Calculations on AgSnBi (space group P$\bar{4}$3m) with BLYP yield a DOS within ~0.4 eV of E$_F$ of 0.608 states/eV per atom.
With vdW-DF-cx, we obtain for Fe3Pd5 (space group Cmmm) (spins alternating (100) planes) a net magnetization of 0.0 μB per atom.